Simulation summary

Within DFT (r2SCAN), Sn substituting for V in TaVO5 [P4/nmm] (1 in 4) is found to have a M_tot per cell of 0.999 μ_B and a largest atomic spin magnetic moment of 0.082 μ_B.

Within DFT-PBEsol, As_S in orthorhombic SnHgAg2S2Se2 [#42] (25% As substitution) (remark: doubtful) is found to have a M_tot per cell of 0.070 μ_B and a largest atomic spin magnetic moment of 0.015 μ_B.

Within DFT-PBEsol, N_O (next to 2 Ge and 1 Ti) in orthorhombic ordered Hf0.5Ti0.5GeO4 [#47] (1-in-32 replacement) is found to have a M_tot per cell of 1 μ_B and a largest atomic spin magnetic moment of 0.687 μ_B.

Within AM05, V_S⁰ in a sheet of Hf3S3Se2Te (36-site supercell) (remark: doubtful) is found to have a M_tot per cell of 0.000 μ_B.

Within DFT (r2SCAN), S_O (next to 4 Nd) in cubic neodymium stannate [#227] (1-in-28 replacement) is found to have a M_tot per cell of 24 μ_B and a largest atomic spin magnetic moment of 2.684 μ_B.

Within DFT (r2SCAN), a neutral Mg-on-Cr antisite in MgCr2Te4 [Fd-3m] (28-atom cell) (remark: doubtful: the moment doesn't fit the electron count, so bands are partly filled on this k-mesh) is found to have a M_tot per cell of 20.33 μ_B and a largest atomic spin magnetic moment of 3.311 μ_B.

Within DFT (r2SCAN), V_B⁰ in cubic Fe6Ta2B [#225] (36-site supercell) (remark: doubtful) is found to have a M_tot per cell of 30.46 μ_B.

Cu substituting for Li (site 2 of 2) in hexagonal LiO [P63/mmc] (6.25% Cu) was studied in DFT (r2SCAN) (remark: doubtful), where its M_tot per cell equals 2 μ_B.

V_O⁰ (next to 2 Hf and 1 Nb) in orthorhombic NbHf2TiO8 [#65] (24-site supercell) was studied in r2SCAN+D3(BJ), where its M_tot per cell equals 2 μ_B.

Ir_Ge in tetragonal germanium(IV) sulfide [#122] (6.25% Ir substitution) was studied in DFT-PBEsol, where its M_tot per cell equals 1 μ_B and its largest atomic spin magnetic moment equals 0.326 μ_B.

Ta substituting for Hf in a sheet of HfSHBr (1 in 9) was studied in LAK, where its M_tot per cell equals 1 μ_B and its largest atomic spin magnetic moment equals 0.600 μ_B.

In_Ca in rutile-type calcium chloride (1-in-8 replacement) was studied in DFT (r2SCAN), where its M_tot per cell equals 1 μ_B and its largest atomic spin magnetic moment equals 0.418 μ_B.